Within DFT-r2SCAN, a neutral zirconium monovacancy (V$_\text{Zr}$) in Zr$_{2}$Ta$_{2}$WC$_{5}$ in C2/m (30-site supercell, all Δμ = 0 relative to the elemental phases) is found to have an energy of formation of 5.43 eV.

Neutral zinc on the nickel site (Zn$_\text{Ni}$) in NiZnGa in P4$_{2}$/mmc (24-site supercell, all Δμ = 0 relative to the elemental phases) was studied in MACE-MPA-0 (machine-learned potential), where its energy of formation equals 1.39 eV.